Calculated properties

| formula | symmetry | theory | calculated bandgap energy [eV] |
|---|---|---|---|
| tetragonal CaCo2SiP | I4mm, #107 | HISS | 0.00 |